According to r2SCAN, MgNi₂Au₁₃CdIn (space group P3) has a net spin moment of 0.00 μB per atom.
According to r2SCAN, β-indium(III) sulfide(110) surface has a surface energy γ of 0.38 J/m².